Computed values

compound	space group	system	method	remark	result
CaLa2CoO6	R-3, rhombohedral	-	r2SCAN+U	-	bulk modulus 140 GPa
Sn4As3	R-3m, rhombohedral	-	r2SCAN	-	root-mean-square Fermi velocity 8.94 10⁵ m/s; plasma frequency along a 5.40 eV; plasma frequency along b 5.40 eV; plasma frequency along c 3.77 eV
ErFeC2	Amm2, orthorhombic	-	r2SCAN	4f moments left out	largest atomic moment 1.63 μB; magnetisation 0.00 T; size of the spin polarisation at Fermi level 0.00 %; lead of parallel spins over the best other order -6 meV per magnetic atom
Ca2PtO4(110) surface	Pbam, orthorhombic	-	r2SCAN	-	surface energy 1.24 J/m2
Li2HgGeO4	I-42m, tetragonal	-	HSE06	-	magnetic moment 0.00 μB/atom
Y3PdO(130) surface	Cmcm, orthorhombic	-	r2SCAN	-	work function 3.11 eV
Pd3Pb2Te2	Pmmn, orthorhombic	-	r2SCAN	-	calculated band gap 0.00 eV
CsCuO	I4/mmm, tetragonal	-	r2SCAN	without LO-TO splitting	highest zone-center phonon 600 cm-1
NaCaMgFeSi4O12(100) surface	C2, monoclinic	-	r2SCAN+U	-	surface energy 1.58 J/m2
ZrGa3	I4/mmm, tetragonal	-	linear response in r2SCAN	-	electron-phonon coupling λ 0.32
Zn3BeSe4	I-42m, tetragonal	carriers: electrons, per-atom: 0.05	r2SCAN	-	superconducting temperature with 0.05 electrons per atom in r2SCAN 1.7 K; superconducting temperature by anisotropic theory with 0.05 electrons per atom in r2SCAN 1.8 K; electron-phonon coupling λ with 0.05 electrons per atom in r2SCAN 0.53; logarithmic mean energy of the phonons that couple with 0.05 electrons per atom in r2SCAN 11.2 meV
AlB2-type YB2	P6/mmm	-	r2SCAN, for the best-conducting or the mean polarisation	-	energy of the lowest plasmon for the best-conducting or the mean polarisation 1.31 eV
CdAsP	I212121	-	r2SCAN+rVV10	-	largest acousto-optic figure of merit for longitudinal sound 57.56 10⁻¹⁵ s³/kg; largest Brillouin figure n⁷p²/ρv 1990 10⁻⁹ m² s/kg; change of the mean refractive index with pressure 10.69 10⁻³ per GPa; largest stress-optic coefficient 116.85 per TPa
Sr5Sn2As6	Pbam, orthorhombic	-	r2SCAN+rVV10	-	magnetic moment 0.00 μB/atom
ScRu2P2	I4/mmm	-	r2SCAN	-	root-mean-square Fermi velocity 5.53 10⁵ m/s; plasma frequency along a 3.87 eV; plasma frequency along b 3.87 eV; plasma frequency along c 5.26 eV
beta-silver gallate	-	-	r2SCAN	-	shear modulus 16 GPa; Young's modulus 45 GPa
Mg2MnF6	P-31m, trigonal	-	Boltzmann equation in r2SCAN+U+rVV10	-	share of the lattice thermal conductivity that is tunnelling between modes at 300 K by the Boltzmann equation in r2SCAN+U 4.78 %; mean width of the phonons, as a share of their frequency, at 300 K by the Boltzmann equation in r2SCAN+U 1.62 %
CsNdCdTe3	Cmcm	-	r2SCAN	-	bulk modulus 18 GPa
La4Ni2InB6	Cmmm, orthorhombic	-	r2SCAN, with independent particles	-	film's extinction coefficient k at 248 nm 2.04; film's refractive index n at 248 nm 1.71
Sc4CoZn3	Im-3m	-	r2SCAN	-	largest atomic moment 1.61 μB; magnetisation 0.00 T; size of the spin polarisation at Fermi level 0.00 %; lead of parallel spins over the best other order -67 meV per magnetic atom
Cr2Sb2O11	R32	-	r2SCAN+U	-	formation energy -1.54 eV/atom
MgZr2O5	Cmcm, orthorhombic	-	r2SCAN	-	lattice thermal conductivity in its best direction at 300 K by the Boltzmann equation in r2SCAN 10.33 W/(m K)
Ca4ZnFe3Si8O24	P2, monoclinic	-	HSE06	-	calculated band gap 3.65 eV
Sr3Cu4Zn4(114) surface	Immm, orthorhombic	-	r2SCAN	-	surface energy 0.75 J/m2
YPS	Pnma	-	HSE06	-	lattice thermal conductivity in its best direction at 300 K by the Boltzmann equation in HSE06 9.38 W/(m K)
Ni3RhSi4	Pm, monoclinic	-	r2SCAN, harmonic	-	lowest optical phonon at Γ (negative if imaginary) by r2SCAN 145 cm⁻¹; highest phonon at Γ without the LO shift by r2SCAN 435 cm⁻¹; lowest phonon among the waves that double the cell (negative if imaginary) by r2SCAN 17 cm⁻¹; most imaginary phonon (negative, or 0 if there is none) by r2SCAN 0 cm⁻¹; top of the phonon spectrum by r2SCAN 435 cm⁻¹; mean phonon frequency by r2SCAN 254 cm⁻¹
CoPt2Al4	R-3m, rhombohedral	-	r2SCAN	-	volume 14.6 Å³/atom
ZnHfN2	P3m1, trigonal	temperature: 300, grain: 2	HSE06	-	lattice thermal conductivity along c at 300 K by the Boltzmann equation in HSE06 9.11 W/(m K)
La2SnAs	Cmcm, orthorhombic	-	r2SCAN	-	bulk modulus 62 GPa
Cu2AlBS4	I-4	-	TASK	-	calculated excess of the least direct gap over the band gap in TASK 0.00 eV
Y3CoO6(131) surface	Cmc21, orthorhombic	-	r2SCAN	may be polar	surface energy 1.18 J/m2
BaCrReO6	P312, trigonal	-	derived from displacements and Berry phases for the dielectric response (r2SCAN)	-	lowest polar vibration 87 cm⁻¹